DFT results

[LDA] ZnSiN2 (zinc silicon nitride) (P3m1), at 5 gigapascals: enthalpy relative to the R3m phase = 6.35 meV atom⁻¹